DFT results

- TiMo5N6 in I4/mmm, no. 139: TM (remark: doubtful: it includes the strain energy of another functional's geometry) mixing energy relative to MoN and TiN in the Pm-3m structure -32.94 meV atom⁻¹